First-principles data

According to r2SCAN-L, a tantalum substitutional on niobium (site 2 of 2) in Nb2TiSiC4 (P3m1, no. 156) (1 in 8) has a N(E) within ~0.4 eV of EF of 0.433 states/eV per atom.
According to r2SCAN+SOC, a neutral vacant silicon site (4-fold site) in SrRuSi3 (I4mm, no. 107) (25-atom cell) has a N(E) within ~0.4 eV of EF of 0.490 states/eV per atom.
At the GGA-PBEsol level, Ba2SrCa (Cm, no. 8) shows a N(E) within ~0.4 eV of EF of 1.480 states/eV per atom.
At the rev-vdW-DF2 level, a silicon substitutional on carbon (next to 6 Hf) in Hf2Ta4C5 (C2/m, no. 12) (1 in 15) shows a N(E) within ~0.4 eV of EF of 0.339 states/eV per atom.
According to HSE, a neutral Ir-on-Si antisite in LaIr2GeSi (I4mm) (25-atom cell) has a N(E) within ~0.4 eV of EF of 0.301 states/eV per atom.
At the GGA-PBEsol level, a zinc substitutional on palladium in PdSn5 (Fmmm, no. 69) (1 in 4) shows a N(E) within ~0.4 eV of EF of 0.437 states/eV per atom.
At the GGA-PBEsol level, TaNb3Ni8Cu4 (Fmm2) shows a N(E) within ~0.4 eV of EF of 0.621 states/eV per atom and an energy of mixing ΔE_mix (reference states: NbNi2Cu and TaNi2Cu, both in space group Pmmn) of 0.018 meV atom⁻¹.
According to HSEsol, a zirconium substitutional on molybdenum in β-Mn-type Mo3Al2C (1 in 12) has a N(E) within ~0.4 eV of EF of 0.415 states/eV per atom.